{"formula": "F-decorated O vacancy near the Al₂O₃ interface on the In-terminated InAs(001) surface", "case": "0.4 Å into the amorphous Al2O3 from interface 1, the upper cation-terminated (001) face of InAs against Al2O3", "xc": "r2SCAN", "remark": "one site in one model; includes a wider rearrangement of the stack; a lower structure may be missing; not checked against measurements", "ΔE(passivation) with F₂ molecules as the source or sink of atoms, for ε_F at midgap in InAs (negative values exothermic) [eV]": -4.98, "reaction energy for defect + HF → passivated defect + 1/2 H₂ (negative if exothermic), Fermi level at midgap of InAs [eV]": -2.16}